DFT results

Compound & Space group & System & Theory & Remark & Result \\
\hline
trigonal HfNbPtS$_{6}$ & P3m1, trigonal & uniaxially strained by -1% along [11-20] & DFT-LDA & - & near-Fermi-level density of states (DOS, window half-width ≈ 0.2 eV) 0.279 states/eV per atom \\
Sr6Al2O & Fm-3m & - & MACE-MPA-0 (machine-learned potential) & - & Hill shear modulus 17.54 GPa; E$_{Hill}$ 42.57 GPa; C11 39.92 GPa; C12 17.13 GPa; C44 23.43 GPa; Hill-averaged Poisson ratio 0.213 \\
TiMoAs2 & Pmc21 & - & MS-B86bl & - & near-Fermi-level density of states (DOS, window half-width ≈ 0.2 eV) 0.406 states/eV per atom \\
Hf3Zr2N4 & C2/m & +2.4% biaxial strain in the (001) plane, other dimensions held & MACE-MPA-0 (machine-learned potential) & - & strain energy 22.34 meV per atom; mean in-plane stress σ$_{∥}$ (positive = tensile) 10.70 GPa \\
cubic perovskite rubidium cadmium fluoride & - & - & DFT-LDA & doubtful & directionally averaged hole effective mass (harmonic mean) 1.050 m₀ \\
hexagonal CdCeCu$_{2}$ & P6$_{3}$/mmc, hexagonal & - & r2SCAN meta-GGA & - & net magnetic moment μ 0.29 μB per atom \\
P3Cl14Br & I4/m & - & r2SCAN0 & - & calculated E$_{gap}$ 3.74 eV \\
trigonal Hf$_{4}$TiNbN$_{6}$ & P3m1, trigonal & +3.6% [0001]/[1-100] shear strain & r2SCAN meta-GGA & - & avg. NN distance r$_{NN}$ 2.179 Å; shortest Nb nearest-neighbour distance 2.216 Å; distance from Nb to its farthest first-shell neighbor 2.284 Å \\
monoclinic InGeS$_{3}$ & C2/m, monoclinic & pressure: 0.5 GPa & GW (G₀W₀@HSE06) & - & calculated E$_{gap}$ 2.04 eV \\
Ti5Mo6Cu & Immm & - & r2SCAN+rVV10 & - & cell volume per atom 15.2 Å³/atom \\
double perovskite strontium aluminum tantalate & - & (110) in-plane biaxial strain of +1.5%, no out-of-plane cell relaxation & r2SCAN meta-GGA & - & electron effective mass 0.89 m₀ \\
orthorhombic SiI$_{3}$F & Pnma, orthorhombic & pressure: 4.5 GPa & DFT-LDA & - & electron effective mass 0.71 m₀ \\
orthorhombic Au$_{6}$Sn$_{2}$Bi$_{3}$Sb & Amm2, orthorhombic & uniaxially strained by +1.6% along [001] & PET-MAD-S 1.6 (machine-learned potential) & - & cell volume per atom 24.6 Å³/atom \\
orthorhombic SnGe$_{3}$Se$_{3}$Te & Amm2, orthorhombic & - & SevenNet-l3i5 (machine-learned potential) & - & cell volume per atom 25.9 Å³/atom \\
rhombohedral Ti$_{3}$VCrN$_{5}$ & R3m, rhombohedral & - & WC & doubtful: it includes the strain energy of another functional's geometry & formation energy from the elements -1.74 eV per atom \\
trigonal Fe$_{3}$Co$_{3}$Pt$_{4}$ & P3m1, trigonal & - & vdW-DF2 & - & net magnetic moment μ 1.37 μB per atom \\